Computed values

At the DFT-LDA level, RhPSe in P213 shows a formation energy of -0.74 eV per atom. According to DFT (PBEsol), La2Zn3Hg3Si2 in C2 has a formation energy of -0.44 eV per atom. At the r2SCAN meta-GGA level, Mo2IrRh in Pmm2 shows a formation energy of -0.27 eV per atom. At the HSE06 hybrid DFT level, orthorhombic WPdPt in #63 shows a formation energy of -0.26 eV per atom.